Simulation summary

[r²SCAN] (101)-oriented CaIr2Zn4 surface [I4/mmm], t_film = 8.2 Å: work function = 4.8 eV